DFT results

crystal & symmetry & method & result \\
\hline
NaPaF5 & C2/c & r2SCAN shifted to the HSE06 gap & refractive index along the b axis at 589 nm 1.43; index of refraction for c-polarized light (589 nm) 1.44; refractive index at 589 nm normal to the bc plane 1.45 \\
KZnInP2 (potassium zinc indium phosphide) & C2/m & r2SCAN+rVV10 shifted to the HSE06 gap & principal refractive index at 589 nm (axis inclined 4° to c) 3.07; refractive index along the b axis at 589 nm 3.12; refractive index at 589 nm nearly parallel to a* 3.50 \\
C8H10BaN2O7 & C2/c & r2SCAN+rVV10 shifted to the HSE06 gap & principal refractive index at 589 nm (axis inclined 35° to c) 1.61; 589 nm refractive index along an indicatrix axis inclined at 30° to a 1.66; refractive index along the b axis at 589 nm 1.77 \\
orthorhombic NdCoO3 & Pnma & r2SCAN+U shifted to the HSE06 gap & refractive index for 589 nm light polarised parallel to the a-axis 2.57; refractive index along the b axis at 589 nm 2.55; index of refraction for c-polarized light (589 nm) 2.59 \\
KTbS2 (potassium terbium sulfide) & R-3m & r2SCAN+rVV10 shifted to the HSE06 gap & index of refraction at 589 nm for light polarized perpendicular to the c-axis 2.30; index of refraction for c-polarized light (589 nm) 2.17 \\
BaSr2(PO4)2 & R-3m & r2SCAN shifted to the HSE06 gap & index of refraction at 589 nm for light polarized perpendicular to the c-axis 1.73; index of refraction for c-polarized light (589 nm) 1.74 \\
C14H26Mo2N3NaO17 & P1 & r2SCAN+U+rVV10 shifted to the HSE06 gap & 589 nm refractive index along an indicatrix axis inclined at 33° to a 1.73; n(589 nm) at 47° from the b axis 1.79; principal refractive index at 589 nm (axis inclined 19° to c) 1.87 \\
GdYS3 & Pnma & r2SCAN shifted to the HSE06 gap & refractive index for 589 nm light polarised parallel to the a-axis 2.88; refractive index along the b axis at 589 nm 2.87; index of refraction for c-polarized light (589 nm) 2.93 \\
OsSe2 (osmium selenide) & C2/m & r2SCAN+rVV10 shifted to the HSE06 gap & refractive index at 589 nm nearly parallel to a* 3.28; refractive index along the b axis at 589 nm 4.56; principal refractive index at 589 nm (axis inclined 5° to c) 4.83 \\
TlBSe4 & C2/c & r2SCAN+rVV10 shifted to the HSE06 gap & refractive index for 589 nm light polarised parallel to the a-axis 2.80; refractive index along the b axis at 589 nm 3.00; index of refraction at 589 nm for light polarized perpendicular to the ab-plane 3.28 \\
Cs4RbNaAs2 (cesium rubidium sodium arsenide) & P-6m2 & r2SCAN+rVV10 shifted to the HSE06 gap & index of refraction at 589 nm for light polarized perpendicular to the c-axis 3.27; index of refraction for c-polarized light (589 nm) 2.85 \\
RbCuC2 (rubidium copper carbide) & P42/mmc & r2SCAN shifted to the HSE06 gap & index of refraction at 589 nm for light polarized perpendicular to the c-axis 2.12; index of refraction for c-polarized light (589 nm) 1.70 \\